Crystal; Symmetry; System; Functional; Remark; Result
PtPdNi3; C2/m; neutral Ni vacancy (next to 7 Ni, 2 Pd and 3 Pt), 30-atom cell; r2SCAN; -; "mean density of states in a window of roughly ±0.4 eV centred on EF 1.025 states/eV per atom; spin polarization near EF -64.42 %; M_tot per cell 17.99 μ_B; max. atomic spin moment ms 0.963 μ_B"
Al3 Co3 Ti1 W1; No. 115; neutral point defect W_Co (next to 4 Al, 4 Co and 4 W), supercell of 32 atoms; PBEsol; doubtful; "mean density of states in a window of roughly ±0.4 eV centred on EF 0.906 states/eV per atom; spin polarization near EF -2.58 %; M_tot per cell 1.083 μ_B; max. atomic spin moment ms 1.115 μ_B"
Pt2NiAgCu8; P2/m; neutral C interstitial, 24-atom cell; HSE06; -; mean density of states in a window of roughly ±0.4 eV centred on EF 0.179 states/eV per atom
Bi1 Pt2 Y2; No. 127; point defect Hf_Y, site fraction 1/12; optB88-vdW; doubtful; mean density of states in a window of roughly ±0.4 eV centred on EF 0.430 states/eV per atom
ordered MoSi0.5Ge1.5; No. 8; -; PBEsol; -; mean density of states in a window of roughly ±0.4 eV centred on EF 0.211 states/eV per atom
Fe4 Si3 Ti1; No. 123; -; PBEsol; -; mean density of states in a window of roughly ±0.4 eV centred on EF 0.396 states/eV per atom
Mg2 N1 Sn1 Y1; No. 123; neutral point defect Sn_Y, supercell of 30 atoms; r2SCAN+SOC; -; mean density of states in a window of roughly ±0.4 eV centred on EF 0.142 states/eV per atom
Sc5SbTe4; I4/m; -; HSE06; -; mean density of states in a window of roughly ±0.4 eV centred on EF 0.545 states/eV per atom